Simulation summary

the entrance-channel complex of the gas-phase TiI4 + SiH3 → TiI3 + SiH3I abstraction (spin-1/2 state) was studied in ωB97X-D3(BJ), where its length of the Ti–I bond that is cleaved in the reaction equals 2.49 Å, its MBO of the Ti–I bond that breaks in the reaction equals 1.30, its d(Si–I) for the bond formed by the reaction equals 3.63 Å and its Si-I Mayer bond order (bond formed by the reaction) equals 0.05.